First-principles data

At the HSE06+SOC level, holes in bismuth telluride iodide (space group P3m1) shows a Seebeck coefficient at 900 K and a carrier concentration of 1e+18 cm⁻³ of -15 μV K⁻¹, a Seebeck coefficient at 900 K and a carrier concentration of 1e+19 cm⁻³ of 290 μV K⁻¹, a Seebeck coefficient at 900 K and a carrier concentration of 1e+20 cm⁻³ of 224 μV K⁻¹ and a Seebeck coefficient at 900 K and a carrier concentration of 1e+21 cm⁻³ of 103 μV K⁻¹.

At the HSE06+SOC level, holes in GaInCu2Te4 (space group I-42m) shows a Seebeck coefficient at 900 K and a carrier concentration of 1e+18 cm⁻³ of 96 μV K⁻¹, a Seebeck coefficient at 900 K and a carrier concentration of 1e+19 cm⁻³ of 377 μV K⁻¹, a Seebeck coefficient at 900 K and a carrier concentration of 1e+20 cm⁻³ of 208 μV K⁻¹ and a Seebeck coefficient at 900 K and a carrier concentration of 1e+21 cm⁻³ of 84 μV K⁻¹.

At the r2SCAN+SOC level, electrons as charge carriers in titanium triselenide (space group P21/m) (remark: The undoped crystal's own electrons and holes change the coefficient by 10 μV/K or more up to 10¹⁹ per cm³ at 300 K, up to 10²⁰ at 600 K and up to 10²⁰ at 900 K, and the second set's often at heavier doping and lower temperature too. Those values hang on the gap, and on giving electrons and holes the same relaxation time. r2SCAN usually makes a gap too narrow. HSE06 gives these bands a gap of 0.46 eV) shows a Seebeck coefficient at 900 K and a carrier concentration of 1e+18 cm⁻³ of -121 μV K⁻¹, a Seebeck coefficient at 900 K and a carrier concentration of 1e+19 cm⁻³ of -129 μV K⁻¹, a Seebeck coefficient at 900 K and a carrier concentration of 1e+20 cm⁻³ of -188 μV K⁻¹ and a Seebeck coefficient at 900 K and a carrier concentration of 1e+21 cm⁻³ of -160 μV K⁻¹.

At the r2SCAN+SOC level, electrons as charge carriers in TaSbF10 (space group P-1) shows a Seebeck coefficient at 900 K and a carrier concentration of 1e+18 cm⁻³ of -677 μV K⁻¹, a Seebeck coefficient at 900 K and a carrier concentration of 1e+19 cm⁻³ of -479 μV K⁻¹, a Seebeck coefficient at 900 K and a carrier concentration of 1e+20 cm⁻³ of -283 μV K⁻¹ and a Seebeck coefficient at 900 K and a carrier concentration of 1e+21 cm⁻³ of -104 μV K⁻¹.

At the r2SCAN+SOC level, holes in AlGaZnTe2Se2 (space group P1) shows a Seebeck coefficient at 900 K and a carrier concentration of 1e+18 cm⁻³ of 661 μV K⁻¹, a Seebeck coefficient at 900 K and a carrier concentration of 1e+19 cm⁻³ of 464 μV K⁻¹, a Seebeck coefficient at 900 K and a carrier concentration of 1e+20 cm⁻³ of 276 μV K⁻¹ and a Seebeck coefficient at 900 K and a carrier concentration of 1e+21 cm⁻³ of 128 μV K⁻¹.

According to r2SCAN+SOC, holes in SnCdCu2TeSe3 (space group Cm) (remark: The undoped crystal's own electrons and holes change the coefficient by 10 μV/K or more up to 10¹⁹ per cm³ at 300 K, up to 10²⁰ at 600 K and up to 10²⁰ at 900 K, and the second set's often at heavier doping and lower temperature too. Those values, of which some even have their sign reversed, hang on the gap, and on giving electrons and holes the same relaxation time. r2SCAN usually makes a gap too narrow. HSE06 gives these bands a gap of 0.53 eV) has a Seebeck coefficient at 900 K and a carrier concentration of 1e+18 cm⁻³ of -67 μV K⁻¹, a Seebeck coefficient at 900 K and a carrier concentration of 1e+19 cm⁻³ of -34 μV K⁻¹, a Seebeck coefficient at 900 K and a carrier concentration of 1e+20 cm⁻³ of 194 μV K⁻¹ and a Seebeck coefficient at 900 K and a carrier concentration of 1e+21 cm⁻³ of 142 μV K⁻¹.

According to HSE06+SOC, electrons as charge carriers in barium aluminum borate difluoride (space group P63/m) has a Seebeck coefficient at 900 K and a carrier concentration of 1e+18 cm⁻³ of -543 μV K⁻¹, a Seebeck coefficient at 900 K and a carrier concentration of 1e+19 cm⁻³ of -347 μV K⁻¹, a Seebeck coefficient at 900 K and a carrier concentration of 1e+20 cm⁻³ of -173 μV K⁻¹ and a Seebeck coefficient at 900 K and a carrier concentration of 1e+21 cm⁻³ of -97 μV K⁻¹.

At the r2SCAN+SOC level, electrons as charge carriers in SnCdCa (space group P-62m) (remark: The undoped crystal's own electrons and holes change the coefficient by 10 μV/K or more up to 10²⁰ per cm³ at 300 K, up to 10²¹ at 600 K and up to 10²¹ at 900 K, and the second set's often at heavier doping and lower temperature too. Those values hang on the overlap, and on giving electrons and holes the same relaxation time. r2SCAN can close a real gap. HSE06 gives these bands no gap) shows a Seebeck coefficient at 900 K and a carrier concentration of 1e+18 cm⁻³ of -76 μV K⁻¹, a Seebeck coefficient at 900 K and a carrier concentration of 1e+19 cm⁻³ of -77 μV K⁻¹, a Seebeck coefficient at 900 K and a carrier concentration of 1e+20 cm⁻³ of -85 μV K⁻¹ and a Seebeck coefficient at 900 K and a carrier concentration of 1e+21 cm⁻³ of -72 μV K⁻¹.

At the HSE06+SOC level, electrons as charge carriers in monoclinic silicon monoarsenide (space group C2/m) shows a Seebeck coefficient at 900 K and a carrier concentration of 1e+18 cm⁻³ of -703 μV K⁻¹, a Seebeck coefficient at 900 K and a carrier concentration of 1e+19 cm⁻³ of -506 μV K⁻¹, a Seebeck coefficient at 900 K and a carrier concentration of 1e+20 cm⁻³ of -313 μV K⁻¹ and a Seebeck coefficient at 900 K and a carrier concentration of 1e+21 cm⁻³ of -143 μV K⁻¹.

At the r2SCAN+SOC level, electrons as charge carriers in lithium hexafluorobismuthate (space group R-3) shows a Seebeck coefficient at 900 K and a carrier concentration of 1e+18 cm⁻³ of -677 μV K⁻¹, a Seebeck coefficient at 900 K and a carrier concentration of 1e+19 cm⁻³ of -479 μV K⁻¹, a Seebeck coefficient at 900 K and a carrier concentration of 1e+20 cm⁻³ of -284 μV K⁻¹ and a Seebeck coefficient at 900 K and a carrier concentration of 1e+21 cm⁻³ of -114 μV K⁻¹.

According to r2SCAN+SOC, electrons as charge carriers in pyrochlore Pt2Tl2O7 (remark: The undoped crystal's own electrons and holes change the coefficient by 10 μV/K or more up to 10¹⁸ per cm³ at 900 K, and the second set's often at heavier doping and lower temperature too. Those values hang on the gap, and on giving electrons and holes the same relaxation time. r2SCAN usually makes a gap too narrow. HSE06 gives these bands a gap of 1.70 eV) has a Seebeck coefficient at 900 K and a carrier concentration of 1e+18 cm⁻³ of -470 μV K⁻¹, a Seebeck coefficient at 900 K and a carrier concentration of 1e+19 cm⁻³ of -355 μV K⁻¹ and a Seebeck coefficient at 900 K and a carrier concentration of 1e+20 cm⁻³ of -174 μV K⁻¹.

According to r2SCAN+SOC, holes in PdGeS3 (space group C2/m) (remark: The undoped crystal's own electrons and holes change the coefficient by 10 μV/K or more up to 10¹⁸ per cm³ at 900 K, and the second set's often at heavier doping and lower temperature too. Those values hang on the gap, and on giving electrons and holes the same relaxation time. r2SCAN usually makes a gap too narrow. HSE06 gives these bands a gap of 2.22 eV) has a Seebeck coefficient at 900 K and a carrier concentration of 1e+18 cm⁻³ of 721 μV K⁻¹, a Seebeck coefficient at 900 K and a carrier concentration of 1e+19 cm⁻³ of 542 μV K⁻¹, a Seebeck coefficient at 900 K and a carrier concentration of 1e+20 cm⁻³ of 346 μV K⁻¹ and a Seebeck coefficient at 900 K and a carrier concentration of 1e+21 cm⁻³ of 169 μV K⁻¹.

According to r2SCAN+SOC, holes in Be2PN3 (space group Cmc21) has a Seebeck coefficient at 900 K and a carrier concentration of 1e+18 cm⁻³ of 755 μV K⁻¹, a Seebeck coefficient at 900 K and a carrier concentration of 1e+19 cm⁻³ of 557 μV K⁻¹, a Seebeck coefficient at 900 K and a carrier concentration of 1e+20 cm⁻³ of 362 μV K⁻¹ and a Seebeck coefficient at 900 K and a carrier concentration of 1e+21 cm⁻³ of 196 μV K⁻¹.

At the HSE06+SOC level, electrons in K2B6H6 (space group Fm-3m) shows a Seebeck coefficient at 900 K and a carrier concentration of 1e+18 cm⁻³ of -804 μV K⁻¹, a Seebeck coefficient at 900 K and a carrier concentration of 1e+19 cm⁻³ of -606 μV K⁻¹, a Seebeck coefficient at 900 K and a carrier concentration of 1e+20 cm⁻³ of -410 μV K⁻¹ and a Seebeck coefficient at 900 K and a carrier concentration of 1e+21 cm⁻³ of -227 μV K⁻¹.

According to r2SCAN+SOC, holes in AsS2 (space group P21) has a Seebeck coefficient at 900 K and a carrier concentration of 1e+18 cm⁻³ of 685 μV K⁻¹, a Seebeck coefficient at 900 K and a carrier concentration of 1e+19 cm⁻³ of 488 μV K⁻¹, a Seebeck coefficient at 900 K and a carrier concentration of 1e+20 cm⁻³ of 294 μV K⁻¹ and a Seebeck coefficient at 900 K and a carrier concentration of 1e+21 cm⁻³ of 119 μV K⁻¹.

At the HSE06+SOC level, holes in sodium triphosphate (space group C2/c) (remark: The holes are so heavy that they may hop rather than move in bands, which the calculation assumes) shows a Seebeck coefficient at 900 K and a carrier concentration of 1e+18 cm⁻³ of 849 μV K⁻¹, a Seebeck coefficient at 900 K and a carrier concentration of 1e+19 cm⁻³ of 650 μV K⁻¹, a Seebeck coefficient at 900 K and a carrier concentration of 1e+20 cm⁻³ of 452 μV K⁻¹ and a Seebeck coefficient at 900 K and a carrier concentration of 1e+21 cm⁻³ of 250 μV K⁻¹.